hydroxylated m-ZrO₂(1̄11) surface (4.5 bridging OH/nm²), reaction Ru(tmm)(CO)3 → Ru(tmm)(CO)2* + CO (Ru(tmm)(CO)3 = tricarbonyl(trimethylenemethane)ruthenium) at a full inhibitor layer of (dimethylamino)trimethylsilane (bound by SiMe3(NMe2) + H* → SiC3H9* + C2H7N; 3.0 per nm²), less one molecule per cell,, surface cell area 1.33 nm², p = 10 Pa
functional: transition-state theory on r2SCAN+rVV10
remark: not checked against measurements; an unconfirmed saddle; with estimated vibrations
log10 of the net rate per site in s⁻¹, ignoring competing reactions (150 °C): -14.3
log10 of the net rate per site in s⁻¹, ignoring competing reactions (250 °C): -11.8
log10 of the net rate per site in s⁻¹, ignoring competing reactions (350 °C): -10.0

the reaction CH2C* → CHC* + H* on Al-terminated RuAl(100)
functional: harmonic transition-state theory on optB88-vdW//rev-vdW-DF2
remark: the same calculation in rev-vdW-DF2 missed its lab check on barriers
log10 of the forward rate constant in s⁻¹ (200 °C): 6.3
log10 of the forward rate constant in s⁻¹ (300 °C): 7.4
log10 of the forward rate constant in s⁻¹ (400 °C): 8.2
log10 of the backward rate constant in s⁻¹ (300 °C, per site at unit coverages): 6.9